DFT results

## Pb4Se3S (Pm-3m)
rVV10+SOC results
mixing energy relative to PbSe and PbS in the Fm-3m structure: 9.089 meV per atom

## Pb4SeS3 (Pm-3m)
WC results
remark: doubtful: it includes the strain energy of another functional's geometry
mixing energy relative to PbSe and PbS in the Fm-3m structure: 10.31 meV per atom

## ordered PbSe0.5S0.5 (No. 123)
WC results
remark: doubtful: it includes the strain energy of another functional's geometry
mixing energy relative to PbSe and PbS in the Fm-3m structure: 13.04 meV per atom